{"formula": "Heusler Co2ZrSn(110)", "xc": "RPBE", "RPBE-calculated hydrogen adsorption energy ΔE_H* [eV]": -0.72, "RPBE-calculated chlorine adsorption energy ΔE_Cl* [eV]": -1.94, "RPBE adsorption energy of H relative to that of Cl [eV]": 1.22}
{"formula": "Zr2InN MAX phase(0001)", "xc": "RPBE", "RPBE-calculated hydrogen adsorption energy ΔE_H* [eV]": -1.277}
{"formula": "SrCu2GeS4", "sg": "I-42m", "case": "(001) surface", "xc": "RPBE", "remark": "relaxed again to a c axis 9% longer than its try's", "RPBE-calculated hydrogen adsorption energy ΔE_H* [eV]": 0.86}
{"formula": "TiWB", "sg": "Cmcm", "xc": "RPBE", "RPBE-calculated hydrogen adsorption energy ΔE_H* [eV]": -0.79}
{"formula": "Sr3Hg2", "sg": "P4/mbm", "xc": "RPBE", "remark": "relaxed again to a volume 9% larger than its try's", "RPBE-calculated hydrogen adsorption energy ΔE_H* [eV]": -0.46, "ΔE_ads(OOH) at the RPBE level [eV]": 1.45, "H adsorption energy minus OOH adsorption energy (RPBE) [eV]": -1.91}
{"formula": "Zr5Sb3S(11-22)", "sg": "P6_3/mcm", "xc": "RPBE", "RPBE-calculated hydrogen adsorption energy ΔE_H* [eV]": -0.80, "RPBE-calculated chlorine adsorption energy ΔE_Cl* [eV]": -2.17, "RPBE adsorption energy of H relative to that of Cl [eV]": 1.38}
{"formula": "Zn3BeTe4", "sg": "P-43m", "case": "(100) surface", "xc": "RPBE", "remark": "relaxed again to a volume 8% larger than its try's", "RPBE-calculated hydrogen adsorption energy ΔE_H* [eV]": 1.16}
{"formula": "HfNbB3(010)", "sg": "Cmcm", "case": "slab: large", "xc": "RPBE", "RPBE-calculated hydrogen adsorption energy ΔE_H* [eV]": -0.87, "ΔE_ads(OH) at the RPBE level [eV]": -1.682, "H adsorption energy minus OH adsorption energy (RPBE) [eV]": 0.81}